Simulation summary

[r²SCAN+rVV10 shifted to the HSE06 gap] HgReO4 (P21/c): onset of direct absorption at 1 per μm = 3.60 eV, computed onset above band gap = 0.00 eV, onset of direct absorption at 10 per μm = 3.71 eV, direct absorption at 589 nm = 0.00 per μm, efficiency of an ideal solar cell 0.5 μm thick by direct absorption = 0.9 %
[r²SCAN shifted to the HSE06 gap] orthorhombic Rb5(HF2)F4·2H2O (Pccn): onset of direct absorption at 1 per μm = 7.91 eV, computed onset above band gap = 0.38 eV, onset of direct absorption at 10 per μm = 9.19 eV, direct absorption at 589 nm = 0.00 per μm, efficiency of an ideal solar cell 0.5 μm thick by direct absorption = 0.0 %
[r²SCAN+rVV10 shifted to the HSE06 gap] Cs3Sm3NpS8 (R-3m) (remark: 4f levels left out): onset of direct absorption at 1 per μm = 2.98 eV, computed onset above band gap = 0.09 eV, onset of direct absorption at 10 per μm = 3.79 eV, direct absorption at 589 nm = 0.00 per μm, efficiency of an ideal solar cell 0.5 μm thick by direct absorption = 2.9 %
[r²SCAN+U shifted to the HSE06 gap] monoclinic Na3InCr2O6 (C2/m): onset of direct absorption at 1 per μm = 4.88 eV, computed onset above band gap = 0.29 eV, onset of direct absorption at 10 per μm = 5.29 eV, direct absorption at 589 nm = 0.00 per μm, efficiency of an ideal solar cell 0.5 μm thick by direct absorption = 0.0 %
[r²SCAN shifted to the HSE06 gap] Ca2La2MgTi3O12 (P1): onset of direct absorption at 1 per μm = 4.25 eV, computed onset above band gap = 0.44 eV, onset of direct absorption at 10 per μm = 4.61 eV, direct absorption at 589 nm = 0.00 per μm, efficiency of an ideal solar cell 0.5 μm thick by direct absorption = 0.0 %
[r²SCAN+U shifted to the HSE06 gap] orthorhombic Mn(SO2)2(AsF6)2 (Fdd2): onset of direct absorption at 1 per μm = 4.36 eV, computed onset above band gap = 0.07 eV, onset of direct absorption at 10 per μm = 5.42 eV, direct absorption at 589 nm = 0.00 per μm, efficiency of an ideal solar cell 0.5 μm thick by direct absorption = 0.0 %
[r²SCAN shifted to the HSE06 gap] La2SF4 (R-3m): onset of direct absorption at 1 per μm = 4.86 eV, computed onset above band gap = 0.01 eV, onset of direct absorption at 10 per μm = 5.10 eV, direct absorption at 589 nm = 0.00 per μm, efficiency of an ideal solar cell 0.5 μm thick by direct absorption = 0.0 %
[r²SCAN+rVV10 shifted to the HSE06 gap] rhombohedral C6H38B2MgN18 (R-3): onset of direct absorption at 1 per μm = 6.52 eV, computed onset above band gap = 0.21 eV, onset of direct absorption at 10 per μm = 6.65 eV, direct absorption at 589 nm = 0.00 per μm, efficiency of an ideal solar cell 0.5 μm thick by direct absorption = 0.0 %
[r²SCAN+U shifted to the HSE06 gap] rhombohedral RbNa2CeBr6 (R3): onset of direct absorption at 1 per μm = 6.18 eV, computed onset above band gap = 1.33 eV, onset of direct absorption at 10 per μm = 7.09 eV, direct absorption at 589 nm = 0.00 per μm, efficiency of an ideal solar cell 0.5 μm thick by direct absorption = 0.0 %
[r²SCAN+rVV10 shifted to the HSE06 gap] orthorhombic Be(NH3)4Cl2 (Pna21): onset of direct absorption at 1 per μm = 6.34 eV, computed onset above band gap = 0.02 eV, onset of direct absorption at 10 per μm = 7.00 eV, direct absorption at 589 nm = 0.00 per μm, efficiency of an ideal solar cell 0.5 μm thick by direct absorption = 0.0 %
[r²SCAN+rVV10 shifted to the HSE06 gap] K3BiPu2S6 (C2/m): onset of direct absorption at 1 per μm = 3.01 eV, computed onset above band gap = 0.12 eV, onset of direct absorption at 10 per μm = 4.33 eV, direct absorption at 589 nm = 0.00 per μm, efficiency of an ideal solar cell 0.5 μm thick by direct absorption = 4.2 %
[r²SCAN+rVV10 shifted to the HSE06 gap] monoclinic NH4BAsO4F (Cc): onset of direct absorption at 1 per μm = 7.14 eV, computed onset above band gap = 0.28 eV, onset of direct absorption at 10 per μm = 7.68 eV, direct absorption at 589 nm = 0.00 per μm, efficiency of an ideal solar cell 0.5 μm thick by direct absorption = 0.0 %
[r²SCAN shifted to the HSE06 gap] hexagonal Ba3InB9O18 (P63/m): onset of direct absorption at 1 per μm = 7.32 eV, computed onset above band gap = 0.53 eV, onset of direct absorption at 10 per μm = 7.99 eV, direct absorption at 589 nm = 0.00 per μm, efficiency of an ideal solar cell 0.5 μm thick by direct absorption = 0.0 %
[r²SCAN shifted to the HSE06 gap] orthorhombic FrScF4 (Cmcm): onset of direct absorption at 1 per μm = 8.91 eV, computed onset above band gap = 0.67 eV, onset of direct absorption at 10 per μm = 9.04 eV, direct absorption at 589 nm = 0.00 per μm, efficiency of an ideal solar cell 0.5 μm thick by direct absorption = 0.0 %
[r²SCAN+U shifted to the HSE06 gap] Cs2NiSF6 (I4/mmm): onset of direct absorption at 1 per μm = 4.40 eV, computed onset above band gap = 0.32 eV, onset of direct absorption at 10 per μm = 5.31 eV, direct absorption at 589 nm = 0.00 per μm, efficiency of an ideal solar cell 0.5 μm thick by direct absorption = 0.0 %
[r²SCAN+rVV10 shifted to the HSE06 gap] monoclinic C4H9CdCl3N2O (P21/c): onset of direct absorption at 1 per μm = 5.65 eV, computed onset above band gap = 0.23 eV, onset of direct absorption at 10 per μm = 5.68 eV, direct absorption at 589 nm = 0.00 per μm, efficiency of an ideal solar cell 0.5 μm thick by direct absorption = 0.0 %
[r²SCAN+rVV10 shifted to the HSE06 gap] monoclinic C8H8Cl2CuN4O8 (C2/c): onset of direct absorption at 1 per μm = 3.91 eV, computed onset above band gap = 0.02 eV, onset of direct absorption at 10 per μm = 3.91 eV, direct absorption at 589 nm = 0.00 per μm, efficiency of an ideal solar cell 0.5 μm thick by direct absorption = 0.1 %
[r²SCAN shifted to the HSE06 gap] orthorhombic Ba4Ti3O10 (Fmm2): onset of direct absorption at 1 per μm = 4.26 eV, computed onset above band gap = 0.42 eV, onset of direct absorption at 10 per μm = 4.42 eV, direct absorption at 589 nm = 0.00 per μm, efficiency of an ideal solar cell 0.5 μm thick by direct absorption = 0.0 %
[r²SCAN shifted to the HSE06 gap] orthorhombic Ga2Mo3O12 (Pbcn): onset of direct absorption at 1 per μm = 5.38 eV, computed onset above band gap = 0.10 eV, onset of direct absorption at 10 per μm = 5.54 eV, direct absorption at 589 nm = 0.00 per μm, efficiency of an ideal solar cell 0.5 μm thick by direct absorption = 0.0 %
[r²SCAN shifted to the HSE06 gap] orthorhombic ZnAlON (Pca21): onset of direct absorption at 1 per μm = 3.73 eV, computed onset above band gap = 0.06 eV, onset of direct absorption at 10 per μm = 4.66 eV, direct absorption at 589 nm = 0.00 per μm, efficiency of an ideal solar cell 0.5 μm thick by direct absorption = 0.5 %
[r²SCAN+rVV10 shifted to the HSE06 gap] (BBrCl2)(BBr3) (Pm): onset of direct absorption at 1 per μm = 5.30 eV, computed onset above band gap = 0.46 eV, onset of direct absorption at 10 per μm = 5.53 eV, direct absorption at 589 nm = 0.00 per μm, efficiency of an ideal solar cell 0.5 μm thick by direct absorption = 0.0 %
[r²SCAN shifted to the HSE06 gap] Li2Mg3F8 (Cmce): onset of direct absorption at 1 per μm = 9.46 eV, computed onset above band gap = 0.12 eV, onset of direct absorption at 10 per μm = 10.14 eV, direct absorption at 589 nm = 0.00 per μm, efficiency of an ideal solar cell 0.5 μm thick by direct absorption = 0.0 %
[r²SCAN shifted to the HSE06 gap] Hf7ZrO16 (I-4m2): onset of direct absorption at 1 per μm = 6.30 eV, computed onset above band gap = 0.08 eV, onset of direct absorption at 10 per μm = 6.50 eV, direct absorption at 589 nm = 0.00 per μm, efficiency of an ideal solar cell 0.5 μm thick by direct absorption = 0.0 %
[r²SCAN+rVV10 shifted to the HSE06 gap] tetragonal RbTlH2Cl4 (I422): onset of direct absorption at 1 per μm = 5.29 eV, computed onset above band gap = 0.19 eV, onset of direct absorption at 10 per μm = 5.59 eV, direct absorption at 589 nm = 0.00 per μm, efficiency of an ideal solar cell 0.5 μm thick by direct absorption = 0.0 %
[r²SCAN+rVV10 shifted to the HSE06 gap] monoclinic C5H8N4O3 (P21): onset of direct absorption at 1 per μm = 3.95 eV, computed onset above band gap = 0.48 eV, onset of direct absorption at 10 per μm = 3.98 eV, direct absorption at 589 nm = 0.00 per μm, efficiency of an ideal solar cell 0.5 μm thick by direct absorption = 0.0 %
[r²SCAN+U shifted to the HSE06 gap] BaMn2(PO4)2 (R-3): onset of direct absorption at 1 per μm = 6.02 eV, computed onset above band gap = 0.34 eV, onset of direct absorption at 10 per μm = 6.28 eV, direct absorption at 589 nm = 0.00 per μm, efficiency of an ideal solar cell 0.5 μm thick by direct absorption = 0.0 %
[r²SCAN shifted to the HSE06 gap] monoclinic TlGaGeF6 (C2): onset of direct absorption at 1 per μm = 5.75 eV, computed onset above band gap = 0.12 eV, onset of direct absorption at 10 per μm = 5.80 eV, direct absorption at 589 nm = 0.00 per μm, efficiency of an ideal solar cell 0.5 μm thick by direct absorption = 0.0 %
[r²SCAN shifted to the HSE06 gap] orthorhombic Ba4MnGa2S6F4 (Cmce): onset of direct absorption at 1 per μm = 4.21 eV, computed onset above band gap = 0.33 eV, onset of direct absorption at 10 per μm = 4.87 eV, direct absorption at 589 nm = 0.00 per μm, efficiency of an ideal solar cell 0.5 μm thick by direct absorption = 0.0 %
[r²SCAN+rVV10 shifted to the HSE06 gap] monoclinic SrPb2CdCl8 (P2/m): onset of direct absorption at 1 per μm = 4.44 eV, computed onset above band gap = 0.21 eV, onset of direct absorption at 10 per μm = 4.88 eV, direct absorption at 589 nm = 0.00 per μm, efficiency of an ideal solar cell 0.5 μm thick by direct absorption = 0.0 %
[r²SCAN+rVV10 shifted to the HSE06 gap] triclinic C20H15OPS2 (P-1): onset of direct absorption at 1 per μm = 3.15 eV, computed onset above band gap = 0.22 eV, onset of direct absorption at 10 per μm = 3.32 eV, direct absorption at 589 nm = 0.00 per μm, efficiency of an ideal solar cell 0.5 μm thick by direct absorption = 3.6 %
[r²SCAN shifted to the HSE06 gap] NdSiBO5 (P31) (remark: 4f levels left out): onset of direct absorption at 1 per μm = 7.64 eV, computed onset above band gap = 0.43 eV, onset of direct absorption at 10 per μm = 7.91 eV, direct absorption at 589 nm = 0.00 per μm, efficiency of an ideal solar cell 0.5 μm thick by direct absorption = 0.0 %
[r²SCAN+rVV10 shifted to the HSE06 gap] orthorhombic AuSO4 (Pbca): onset of direct absorption at 1 per μm = 3.12 eV, computed onset above band gap = 0.00 eV, onset of direct absorption at 10 per μm = 3.13 eV, direct absorption at 589 nm = 0.00 per μm, efficiency of an ideal solar cell 0.5 μm thick by direct absorption = 3.3 %